## MoN (P63/mmc)
r²SCAN results
mean linear thermal expansion (1300 K): 9.1 ppm/K

## Ti2Ge3Si (Pmma, orthorhombic), at 300 K
r²SCAN results
median speed (heat carriers along the best direction): 2.4 km/s
median lifetime (heat carriers along the best direction): 8.9 ps